Relaxed structures from a DFT study of the reaction O-Ta(NMe2)4* + H2O → O-Ta(NMe2)3(OH)* + HNMe2 (co-reactant's ligand exchange; following O-H* + Ta(NMe2)5 → O-Ta(NMe2)4* + HNMe2; the grafted Ta is bonded to two O of the surface) on hydroxylated monoclinic ZrO2(001), with 7.5 bridging OH per nm²

They can include metastable forms, forms that only their symmetry keeps from distorting, and reference structures, such as a clean host or a free molecule. Many lattices were held, and may come from another functional. Learned potentials proposed many of the starting structures, and made any amorphous part.

A slab (6 C, 34 H, 3 N, 73 O, 1 Ta and 32 Zr atoms), relaxed in r2SCAN+rVV10 with the first 36 atoms held:
149
Lattice="10.2553 0 0 0 10.4642 0 0 0 30" pbc="T T F"
H 3.344 1.965 6.001
H 8.471 1.965 6.001
H 3.344 7.197 6
H 8.47 7.197 6.002
O 3.894 1.322 6.456
O 9.021 1.323 6.457
O 3.894 6.554 6.456
O 9.021 6.554 6.456
H 0.603 0.282 6.557
H 5.73 0.278 6.562
H 0.602 5.511 6.561
H 5.73 5.51 6.561
O 4.349 3.903 6.783
O 9.478 3.904 6.783
O 4.349 9.136 6.783
O 9.477 9.136 6.783
O 1.222 0.825 7.076
O 6.349 0.824 7.078
O 1.222 6.057 7.077
O 6.349 6.056 7.077
Zr 3.026 5.014 7.702
Zr 8.153 5.014 7.702
Zr 3.026 10.246 7.702
Zr 8.154 10.246 7.702
Zr 5.121 2.435 7.93
Zr 10.249 2.435 7.93
Zr 5.122 7.667 7.93
Zr 10.249 7.667 7.93
O 1.74 3.493 8.247
O 6.868 3.492 8.246
O 1.74 8.725 8.247
O 6.868 8.724 8.246
O 3.649 1.244 9.036
O 8.777 1.244 9.037
O 3.649 6.476 9.036
O 8.777 6.476 9.036
O 4.073 3.922 9.334
O 9.197 3.926 9.343
O 4.073 9.158 9.331
O 9.197 9.157 9.339
O 0.86 1.639 9.847
O 0.858 6.871 9.848
O 5.992 6.874 9.843
O 5.986 1.646 9.851
Zr 2.501 2.796 10.238
Zr 7.627 2.801 10.249
Zr 2.501 8.029 10.232
Zr 7.629 8.033 10.244
Zr 4.761 0.22 10.673
Zr 9.884 0.222 10.678
Zr 4.778 5.445 10.671
Zr 9.886 5.454 10.679
O 1.315 4.284 10.989
O 6.461 4.286 11.001
O 1.31 9.513 10.988
O 6.449 9.521 10.99
O 3.192 1.336 11.624
O 8.311 1.333 11.64
O 3.196 6.561 11.62
O 8.314 6.567 11.648
O 3.669 3.878 11.913
O 8.797 3.874 11.942
O 3.657 9.105 11.895
O 8.791 9.102 11.927
O 0.397 0.916 12.573
O 5.525 0.913 12.582
O 0.393 6.147 12.577
O 5.545 6.142 12.555
Zr 2.083 4.982 12.869
Zr 7.258 5.009 12.907
Zr 2.092 10.217 12.86
Zr 7.228 10.225 12.881
Zr 4.37 2.439 13.304
Zr 9.47 2.411 13.336
Zr 4.339 7.628 13.271
Zr 9.47 7.648 13.337
O 0.891 3.518 13.682
O 6.058 3.543 13.682
O 0.883 8.777 13.691
O 6.011 8.759 13.66
O 2.781 1.294 14.206
O 7.897 1.288 14.249
O 2.753 6.521 14.201
O 7.914 6.538 14.292
O 3.214 3.972 14.478
O 3.229 9.209 14.467
O 8.334 9.216 14.499
O 8.393 4.008 14.556
O 5.061 6.959 15.229
O 5.048 1.859 15.335
O 10.198 1.733 15.354
O 10.234 7.001 15.35
Zr 1.726 2.748 15.593
Zr 6.881 2.783 15.608
Zr 1.765 8.006 15.598
Zr 6.747 8.049 15.604
Zr 3.828 0.236 15.802
Zr 3.835 5.411 15.825
Zr 8.956 0.127 15.891
Zr 9.001 5.479 15.972
O 5.755 9.912 16.196
O 0.565 4.403 16.385
O 5.658 4.415 16.41
O 0.603 9.707 16.4
H 6.396 0.131 16.546
O 7.583 1.242 16.802
O 2.456 1.267 16.78
H 6.273 5.07 16.812
O 7.418 6.413 16.806
O 2.528 6.524 16.757
H 1.231 10.379 16.757
H 1.178 4.982 16.879
O 8.21 8.89 17.048
O 3.106 9.086 17.041
O 2.982 3.85 17.067
O 8.114 3.83 17.105
H 3.676 8.38 17.374
H 3.556 3.199 17.481
H 8.69 3.158 17.484
O 5.847 7.939 17.793
H 5.594 8.857 17.967
H 0.374 8.193 18.136
N 9.518 6.414 18.484
Ta 7.761 7.592 18.514
H 1.353 6.791 18.57
H 4.982 6.115 18.794
C 0.405 7.3 18.767
H 9.686 9.968 18.812
H 0.283 4.605 18.913
H 8.792 4.587 19.256
C 9.693 5.198 19.287
H 8.45 0.635 19.409
C 8.997 10.172 19.633
H 5.566 4.713 19.724
C 5.471 5.809 19.718
N 6.774 6.435 19.839
H 0.403 7.627 19.819
N 8.075 9.062 19.843
H 9.916 5.448 20.334
H 9.601 10.342 20.536
H 4.816 6.088 20.557
C 7.28 9.325 21.035
H 6.802 10.313 20.961
C 7.356 6.109 21.132
H 7.53 5.029 21.236
H 6.497 8.577 21.154
H 8.307 6.626 21.282
H 6.677 6.41 21.944
H 7.906 9.335 21.94

A slab (6 C, 34 H, 3 N, 73 O, 1 Ta and 32 Zr atoms), relaxed in r2SCAN+rVV10 with the first 36 atoms held:
149
Lattice="10.2553 0 0 0 10.4642 0 0 0 30" pbc="T T F"
H 3.344 1.965 6.001
H 8.471 1.965 6.001
H 3.344 7.197 6
H 8.47 7.197 6.002
O 3.894 1.322 6.456
O 9.021 1.323 6.457
O 3.894 6.554 6.456
O 9.021 6.554 6.456
H 0.603 0.282 6.557
H 5.73 0.278 6.562
H 0.602 5.511 6.561
H 5.73 5.51 6.561
O 4.349 3.903 6.783
O 9.478 3.904 6.783
O 4.349 9.136 6.783
O 9.477 9.136 6.783
O 1.222 0.825 7.076
O 6.349 0.824 7.078
O 1.222 6.057 7.077
O 6.349 6.056 7.077
Zr 3.026 5.014 7.702
Zr 8.153 5.014 7.702
Zr 3.026 10.246 7.702
Zr 8.154 10.246 7.702
Zr 5.121 2.435 7.93
Zr 10.249 2.435 7.93
Zr 5.122 7.667 7.93
Zr 10.249 7.667 7.93
O 1.74 3.493 8.247
O 6.868 3.492 8.246
O 1.74 8.725 8.247
O 6.868 8.724 8.246
O 3.649 1.244 9.036
O 8.777 1.244 9.037
O 3.649 6.476 9.036
O 8.777 6.476 9.036
O 4.073 3.922 9.334
O 9.196 3.925 9.343
O 4.073 9.158 9.331
O 9.197 9.157 9.339
O 0.86 1.64 9.847
O 0.858 6.871 9.848
O 5.992 6.874 9.842
O 5.986 1.645 9.851
Zr 2.501 2.796 10.238
Zr 7.627 2.801 10.248
Zr 2.501 8.028 10.232
Zr 7.629 8.033 10.244
Zr 4.761 0.22 10.673
Zr 9.885 0.222 10.678
Zr 4.778 5.445 10.671
Zr 9.886 5.453 10.679
O 1.315 4.284 10.988
O 6.461 4.286 11.001
O 1.312 9.514 10.987
O 6.448 9.52 10.992
O 3.193 1.336 11.624
O 8.312 1.333 11.639
O 3.197 6.561 11.62
O 8.314 6.568 11.648
O 3.669 3.877 11.912
O 8.797 3.874 11.941
O 3.658 9.105 11.896
O 8.792 9.102 11.926
O 0.397 0.916 12.573
O 5.526 0.914 12.581
O 0.394 6.146 12.576
O 5.546 6.143 12.556
Zr 2.085 4.982 12.869
Zr 7.258 5.008 12.907
Zr 2.093 10.217 12.861
Zr 7.228 10.225 12.88
Zr 4.369 2.438 13.304
Zr 9.471 2.412 13.335
Zr 4.341 7.63 13.273
Zr 9.47 7.648 13.336
O 0.892 3.519 13.681
O 6.057 3.543 13.681
O 0.884 8.776 13.688
O 6.011 8.762 13.665
O 2.781 1.293 14.207
O 7.898 1.289 14.247
O 2.756 6.521 14.2
O 7.913 6.537 14.292
O 3.216 3.972 14.478
O 3.229 9.209 14.468
O 8.335 9.217 14.497
O 8.393 4.008 14.553
O 5.064 6.961 15.233
O 5.05 1.856 15.335
O 10.236 7 15.347
O 10.199 1.736 15.352
Zr 1.727 2.748 15.594
Zr 6.882 2.782 15.608
Zr 1.765 8.006 15.598
Zr 6.751 8.051 15.608
Zr 3.828 0.235 15.804
Zr 3.836 5.413 15.825
Zr 8.958 0.129 15.888
Zr 9.003 5.478 15.967
O 5.752 9.908 16.209
O 0.565 4.403 16.387
O 5.661 4.417 16.409
O 0.606 9.708 16.394
H 6.396 0.13 16.552
O 7.582 1.243 16.8
O 2.456 1.268 16.78
H 6.276 5.068 16.817
O 7.433 6.42 16.812
O 2.529 6.526 16.756
H 1.233 10.379 16.754
H 1.178 4.977 16.886
O 8.22 8.899 17.038
O 3.104 9.086 17.042
O 8.116 3.831 17.101
O 2.983 3.851 17.067
H 3.672 8.378 17.377
H 3.554 3.201 17.487
H 8.686 3.162 17.494
O 5.862 7.932 17.803
H 5.595 8.845 17.982
H 0.412 8.191 18.161
N 9.529 6.427 18.498
Ta 7.781 7.61 18.516
H 1.369 6.773 18.59
H 5.053 6.064 18.819
C 0.428 7.294 18.788
H 9.741 9.969 18.796
H 0.257 4.597 18.927
H 8.496 0.659 19.328
H 8.764 4.615 19.265
C 9.677 5.207 19.298
C 9.034 10.202 19.594
H 5.662 4.713 19.806
C 5.537 5.806 19.759
H 0.428 7.617 19.842
N 8.102 9.104 19.818
N 6.82 6.47 19.875
H 9.902 5.451 20.346
H 9.618 10.399 20.505
H 4.862 6.095 20.58
H 6.785 10.393 20.837
C 7.269 9.414 20.971
H 6.49 8.665 21.104
C 7.398 6.203 21.183
H 7.586 5.131 21.33
H 8.341 6.738 21.317
H 7.868 9.473 21.892
H 6.71 6.526 21.98

A slab (6 C, 34 H, 3 N, 73 O, 1 Ta and 32 Zr atoms), relaxed in r2SCAN+rVV10 with the first 36 atoms held:
149
Lattice="10.2553 0 0 0 10.4642 0 0 0 30" pbc="T T F"
H 3.344 1.965 6.001
H 8.471 1.965 6.001
H 3.344 7.197 6
H 8.47 7.197 6.002
O 3.894 1.322 6.456
O 9.021 1.323 6.457
O 3.894 6.554 6.456
O 9.021 6.554 6.456
H 0.603 0.282 6.557
H 5.73 0.278 6.562
H 0.602 5.511 6.561
H 5.73 5.51 6.561
O 4.349 3.903 6.783
O 9.478 3.904 6.783
O 4.349 9.136 6.783
O 9.477 9.136 6.783
O 1.222 0.825 7.076
O 6.349 0.824 7.078
O 1.222 6.057 7.077
O 6.349 6.056 7.077
Zr 3.026 5.014 7.702
Zr 8.153 5.014 7.702
Zr 3.026 10.246 7.702
Zr 8.154 10.246 7.702
Zr 5.121 2.435 7.93
Zr 10.249 2.435 7.93
Zr 5.122 7.667 7.93
Zr 10.249 7.667 7.93
O 1.74 3.493 8.247
O 6.868 3.492 8.246
O 1.74 8.725 8.247
O 6.868 8.724 8.246
O 3.649 1.244 9.036
O 8.777 1.244 9.037
O 3.649 6.476 9.036
O 8.777 6.476 9.036
O 4.073 3.921 9.333
O 9.197 3.926 9.343
O 4.073 9.158 9.33
O 9.196 9.156 9.342
O 0.861 1.637 9.845
O 0.859 6.869 9.847
O 5.991 6.877 9.843
O 5.985 1.648 9.853
Zr 2.5 2.796 10.237
Zr 7.626 2.802 10.249
Zr 2.501 8.028 10.231
Zr 7.628 8.034 10.246
Zr 4.762 0.22 10.673
Zr 9.883 0.224 10.679
Zr 4.779 5.444 10.67
Zr 9.885 5.455 10.68
O 1.312 4.283 10.99
O 6.465 4.291 10.996
O 1.307 9.509 10.99
O 6.452 9.525 10.99
O 3.193 1.336 11.623
O 8.311 1.335 11.639
O 3.197 6.561 11.618
O 8.313 6.569 11.651
O 3.668 3.879 11.91
O 8.797 3.877 11.943
O 3.656 9.106 11.892
O 8.791 9.103 11.939
O 0.4 0.921 12.569
O 5.523 0.908 12.584
O 5.545 6.139 12.553
O 0.392 6.151 12.578
Zr 2.081 4.983 12.868
Zr 7.261 5.013 12.91
Zr 2.089 10.214 12.859
Zr 7.226 10.223 12.887
Zr 4.368 2.44 13.299
Zr 9.469 2.412 13.334
Zr 4.338 7.627 13.266
Zr 9.467 7.646 13.346
O 0.883 3.528 13.689
O 6.065 3.536 13.665
O 0.877 8.781 13.7
O 6.017 8.752 13.654
O 2.776 1.293 14.203
O 7.899 1.284 14.245
O 2.752 6.522 14.196
O 7.916 6.535 14.305
O 3.211 3.971 14.472
O 3.23 9.208 14.464
O 8.337 9.208 14.526
O 8.397 4.005 14.56
O 5.066 6.956 15.215
O 10.2 1.727 15.349
O 5.038 1.877 15.331
O 10.24 6.996 15.363
Zr 1.73 2.745 15.591
Zr 6.877 2.79 15.595
Zr 1.771 8.011 15.604
Zr 6.732 8.053 15.612
Zr 3.822 0.243 15.795
Zr 3.833 5.416 15.817
Zr 8.96 0.132 15.895
Zr 9.023 5.471 15.988
O 5.757 9.937 16.147
O 0.561 4.37 16.416
O 5.665 4.431 16.379
O 0.598 9.699 16.412
H 6.398 0.154 16.505
O 2.459 1.277 16.782
O 7.576 1.255 16.789
H 6.274 5.105 16.758
O 7.429 6.411 16.824
O 2.556 6.546 16.752
H 1.221 10.359 16.793
H 1.163 4.898 16.97
O 3.115 9.101 17.04
O 8.104 3.824 17.108
O 2.985 3.859 17.065
O 8.159 8.948 17.102
H 3.687 8.398 17.381
H 8.683 3.144 17.469
H 3.548 3.206 17.491
O 5.844 7.976 17.749
H 5.616 8.909 17.861
H 0.433 8.062 18.101
N 9.509 6.317 18.425
H 1.359 6.605 18.514
Ta 7.795 7.581 18.499
H 8.322 0.254 18.727
C 0.436 7.154 18.714
H 6.78 4.831 18.878
H 8.719 4.523 19.249
H 0.232 4.585 19.15
H 5.159 5.472 19.209
C 9.582 5.176 19.351
H 9.91 10.416 19.497
C 6.179 5.366 19.617
C 8.817 10.318 19.61
H 0.452 7.467 19.766
N 8.433 8.935 19.844
N 6.74 6.671 19.946
H 9.634 5.519 20.395
H 4.852 7.48 20.403
H 8.525 0.478 20.467
H 6.114 4.737 20.517
C 5.847 7.356 20.86
H 6.23 8.345 21.112
C 8.818 8.566 21.204
H 8.598 7.517 21.405
H 9.893 8.737 21.36
H 5.715 6.779 21.787
H 8.286 9.185 21.94

A slab (6 C, 34 H, 3 N, 73 O, 1 Ta and 32 Zr atoms), relaxed in r2SCAN+rVV10 with the first 36 atoms held:
149
Lattice="10.2553 0 0 0 10.4642 0 0 0 30" pbc="T T F"
H 3.344 1.965 6.001
H 8.471 1.965 6.001
H 3.344 7.197 6
H 8.47 7.197 6.002
O 3.894 1.322 6.456
O 9.021 1.323 6.457
O 3.894 6.554 6.456
O 9.021 6.554 6.456
H 0.603 0.282 6.557
H 5.73 0.278 6.562
H 0.602 5.511 6.561
H 5.73 5.51 6.561
O 4.349 3.903 6.783
O 9.478 3.904 6.783
O 4.349 9.136 6.783
O 9.477 9.136 6.783
O 1.222 0.825 7.076
O 6.349 0.824 7.078
O 1.222 6.057 7.077
O 6.349 6.056 7.077
Zr 3.026 5.014 7.702
Zr 8.153 5.014 7.702
Zr 3.026 10.246 7.702
Zr 8.154 10.246 7.702
Zr 5.121 2.435 7.93
Zr 10.249 2.435 7.93
Zr 5.122 7.667 7.93
Zr 10.249 7.667 7.93
O 1.74 3.493 8.247
O 6.868 3.492 8.246
O 1.74 8.725 8.247
O 6.868 8.724 8.246
O 3.649 1.244 9.036
O 8.777 1.244 9.037
O 3.649 6.476 9.036
O 8.777 6.476 9.036
O 4.075 3.926 9.336
O 9.198 3.925 9.338
O 4.074 9.158 9.331
O 9.196 9.156 9.337
O 0.857 1.644 9.846
O 0.859 6.874 9.845
O 5.985 1.647 9.857
O 5.985 6.88 9.855
Zr 2.501 2.796 10.236
Zr 7.628 2.805 10.247
Zr 2.505 8.025 10.233
Zr 7.628 8.034 10.244
Zr 4.763 0.218 10.674
Zr 9.882 0.222 10.675
Zr 4.772 5.446 10.681
Zr 9.892 5.453 10.676
O 1.325 4.292 10.98
O 6.462 4.298 10.995
O 1.321 9.52 10.973
O 6.444 9.514 10.999
O 3.196 1.335 11.62
O 8.309 1.335 11.637
O 3.195 6.562 11.63
O 8.31 6.569 11.651
O 3.67 3.876 11.914
O 8.8 3.876 11.926
O 3.667 9.094 11.9
O 8.786 9.109 11.923
O 0.399 0.913 12.56
O 5.516 0.894 12.594
O 0.397 6.143 12.564
O 5.526 6.126 12.598
Zr 2.093 10.215 12.848
Zr 2.093 4.987 12.868
Zr 7.255 5.005 12.904
Zr 7.222 10.212 12.891
Zr 4.372 2.439 13.301
Zr 9.473 2.412 13.313
Zr 4.351 7.646 13.3
Zr 9.456 7.64 13.326
O 0.909 3.506 13.649
O 6.072 3.514 13.654
O 6.026 8.732 13.689
O 0.879 8.779 13.658
O 2.783 1.293 14.2
O 7.902 1.28 14.236
O 2.772 6.524 14.226
O 7.892 6.516 14.303
O 3.228 3.989 14.49
O 8.401 3.982 14.528
O 3.222 9.213 14.458
O 8.341 9.203 14.514
O 10.241 6.983 15.249
O 10.214 1.731 15.326
O 5.044 1.864 15.336
O 5.017 7.035 15.388
Zr 1.742 2.735 15.571
Zr 6.874 2.786 15.593
Zr 1.741 8.018 15.574
Zr 6.754 8.075 15.693
Zr 3.822 0.238 15.797
Zr 8.957 0.161 15.867
Zr 3.775 5.447 15.87
Zr 9.03 5.463 15.912
O 5.735 9.887 16.181
O 0.568 4.36 16.32
O 5.656 4.452 16.348
O 0.594 9.675 16.374
H 6.358 0.095 16.571
O 2.462 1.273 16.781
O 7.568 1.269 16.782
H 6.28 5.088 16.754
O 2.383 6.518 16.793
H 1.214 10.326 16.772
H 1.149 4.913 16.874
O 7.526 6.472 16.866
O 3.08 9.093 17.021
O 2.977 3.858 17.08
O 8.102 3.857 17.088
O 8.189 9.026 17.057
H 3.726 8.437 17.308
H 3.545 3.197 17.489
H 8.668 3.193 17.495
O 9.73 6.347 17.907
H 0.406 6.521 18.109
N 6.14 8.029 18.307
H 5.538 6.006 18.381
Ta 8.243 7.623 18.462
H 4.2 7.162 18.552
H 8.67 0.315 18.688
H 6.495 10.079 18.69
H 0.201 0.197 18.812
C 5.258 6.978 18.797
H 4.795 9.598 18.827
C 5.83 9.274 19.012
H 7.863 4.87 19.157
C 9.498 10.385 19.281
N 9.38 8.952 19.462
H 5.309 6.877 19.893
H 1.178 8.693 19.878
H 5.937 9.155 20.103
C 7.77 5.257 20.175
N 7.93 6.704 20.217
H 9.471 0.428 20.257
C 0.196 8.488 20.335
H 0.113 7.415 20.518
H 6.783 4.952 20.558
H 8.536 4.765 20.796
H 0.173 9.006 21.305
C 7.721 7.225 21.546
H 7.888 8.304 21.561
H 6.699 7.027 21.906
H 8.409 6.754 22.266

A slab (6 C, 34 H, 3 N, 73 O, 1 Ta and 32 Zr atoms), relaxed in r2SCAN+rVV10 with the first 36 atoms held:
149
Lattice="10.2553 0 0 0 10.4642 0 0 0 30" pbc="T T F"
H 3.344 1.965 6.001
H 8.471 1.965 6.001
H 3.344 7.197 6
H 8.47 7.197 6.002
O 3.894 1.322 6.456
O 9.021 1.323 6.457
O 3.894 6.554 6.456
O 9.021 6.554 6.456
H 0.603 0.282 6.557
H 5.73 0.278 6.562
H 0.602 5.511 6.561
H 5.73 5.51 6.561
O 4.349 3.903 6.783
O 9.478 3.904 6.783
O 4.349 9.136 6.783
O 9.477 9.136 6.783
O 1.222 0.825 7.076
O 6.349 0.824 7.078
O 1.222 6.057 7.077
O 6.349 6.056 7.077
Zr 3.026 5.014 7.702
Zr 8.153 5.014 7.702
Zr 3.026 10.246 7.702
Zr 8.154 10.246 7.702
Zr 5.121 2.435 7.93
Zr 10.249 2.435 7.93
Zr 5.122 7.667 7.93
Zr 10.249 7.667 7.93
O 1.74 3.493 8.247
O 6.868 3.492 8.246
O 1.74 8.725 8.247
O 6.868 8.724 8.246
O 3.649 1.244 9.036
O 8.777 1.244 9.037
O 3.649 6.476 9.036
O 8.777 6.476 9.036
O 4.074 3.922 9.333
O 9.194 3.925 9.347
O 4.072 9.156 9.331
O 9.198 9.156 9.337
O 0.862 1.639 9.842
O 5.986 1.646 9.846
O 5.994 6.872 9.84
O 0.855 6.871 9.851
Zr 2.502 2.798 10.237
Zr 7.623 2.803 10.249
Zr 2.499 8.028 10.231
Zr 7.631 8.031 10.244
Zr 4.759 0.221 10.669
Zr 9.889 0.223 10.674
Zr 4.78 5.447 10.672
Zr 9.881 5.453 10.684
O 1.311 4.284 10.984
O 6.46 4.284 11.007
O 1.31 9.513 10.987
O 6.454 9.526 10.977
O 3.189 1.335 11.622
O 8.311 1.335 11.64
O 3.196 6.561 11.62
O 8.311 6.568 11.66
O 3.668 3.877 11.909
O 3.652 9.108 11.899
O 8.797 9.098 11.922
O 8.791 3.877 11.953
O 0.394 0.919 12.564
O 5.532 0.923 12.561
O 0.395 6.148 12.576
O 5.549 6.153 12.552
Zr 2.082 4.975 12.865
Zr 7.253 5 12.921
Zr 2.086 10.22 12.863
Zr 7.236 10.24 12.857
Zr 4.369 2.432 13.303
Zr 9.464 2.41 13.347
Zr 4.321 7.625 13.271
Zr 9.479 7.644 13.338
O 5.997 8.787 13.634
O 0.88 3.523 13.671
O 6.046 3.549 13.681
O 0.877 8.773 13.691
O 2.78 1.288 14.202
O 2.741 6.513 14.196
O 7.874 1.285 14.256
O 7.91 6.537 14.319
O 3.207 3.956 14.473
O 3.214 9.201 14.482
O 8.331 9.217 14.483
O 8.385 4.011 14.59
O 5.089 6.947 15.203
O 10.203 1.713 15.31
O 5.074 1.812 15.315
O 10.216 7.006 15.38
Zr 6.782 8.066 15.495
Zr 1.705 2.752 15.579
Zr 6.877 2.777 15.627
Zr 1.746 8.034 15.615
Zr 3.819 0.243 15.812
Zr 3.833 5.423 15.801
Zr 8.906 0.166 15.905
Zr 8.95 5.517 16.047
O 5.628 9.695 16.234
O 0.496 4.376 16.382
O 5.627 4.413 16.394
O 0.543 9.709 16.403
O 2.46 1.312 16.776
O 7.702 1.368 16.843
H 6.22 5.087 16.797
O 2.647 6.626 16.752
H 1.166 10.349 16.81
O 7.286 6.511 16.881
H 1.09 4.824 17.006
O 2.916 3.909 17.067
O 8.045 3.902 17.147
O 8.109 8.929 17.06
O 3.004 9.166 17.092
H 5.713 9.479 17.219
H 3.586 8.453 17.381
H 8.596 3.2 17.512
H 3.448 3.255 17.531
H 0.426 8.004 17.99
H 1.332 6.51 18.325
N 9.47 6.297 18.376
O 5.936 8.562 18.434
Ta 7.785 7.663 18.55
C 0.442 7.086 18.585
H 6.738 4.706 18.837
H 8.287 0.213 18.856
H 5.254 8.266 19.042
H 0.184 4.534 19.055
H 8.681 4.543 19.288
C 9.572 5.162 19.308
H 5.171 5.314 19.408
H 9.947 0.01 19.492
H 0.543 7.387 19.635
C 6.242 5.215 19.662
C 8.877 10.292 19.687
N 6.837 6.513 19.934
N 8.617 8.876 19.905
H 9.719 5.518 20.337
H 8.609 0.402 20.585
H 6.299 4.569 20.552
H 5.059 7.188 20.881
C 6.149 7.122 21.058
C 9.142 8.462 21.195
H 6.521 8.128 21.255
H 10.22 8.666 21.274
H 8.977 7.396 21.36
H 6.275 6.516 21.967
H 8.651 9.02 22.007
